α-AlF3(01-12) at its fivefold-coordinated site, reaction Al* + 3 F* + CO(g) → Al vacancy + AlF3(CO)(g) at a top Al atom (originally bonded to 5 F), 1.92 nm² cell by HSE06-D3(BJ)//r2SCAN+rVV10 (remark: not checked against measurements) -> overall reaction energy, normalised to the number of atoms removed 4.54 eV